DFT results

When the (11-20) surface of Co3Ni (R-3m) (6.1 Å film) is calculated with SevenNet-l3i5 (machine-learned potential), the γ_surf is 2.90 J/m².